Computed values

URb2IBr5 (Cm) was studied in r²SCAN+U, where its site moments (U) equals 1.97 μB.